Calculated properties

formula  system  functional  remark  ε(+2/0) − E_VBM, a-Y₂O₃ [eV]
O vacancy near the amorphous Y₂O₃/amorphous SiO₂ interface  5.6 Å deep in the a-SiO₂ layer measured from interface 1, bonded to 2 Si  TASK  one site in one model; includes a wider rearrangement of the stack; an unsure charge correction; the same calculation in HSE06 missed its lab check  1.36